First-principles data

Crystal, Space group, Method, Remark, Magnetic moment per atom [μB/atom]
Ru₂P₂Se, "Cmmm, #65", r²SCAN+rVV10, -, 0.00
Ti₂SrBaO₆, "P4/mmm, #123", B3LYP, -, 0.00
B4CN4, R-3c, r²SCAN+rVV10, -, 0.00
Fe₄TiHf, "F4̄3m, #216", r²SCAN, -, 1.19
SnAlNi₃, "C2/m, #12", r²SCAN, -, 0.00
WFeSr₂O₆, "P2₁/c, #14", r²SCAN+U, -, 0.00
TiPd₆KS₈, "Pm3̄, #200", r²SCAN, -, 0.00
Ti₅AgLi₁₂Si₆O₂₉, "Cmm2, #35", r²SCAN, the magnetic order is undecided, 0.02